Computed values

zinc-blende MgSe in F-43m by DFT (PBE) => energy difference ΔE vs. the rock salt (B1) structure -15.28 meV atom⁻¹
rock-salt AgCl in Fm-3m, started as P21/m by MACE-MPA-0 (machine-learned potential) => energy difference ΔE vs. the rock salt (B1) structure 0.00 meV atom⁻¹
CsCl-type lithium iodide by PBEsol+SOC (remark: doubtful: it includes the strain energy of another functional's geometry) => energy difference ΔE vs. the rock salt (B1) structure 268.2 meV atom⁻¹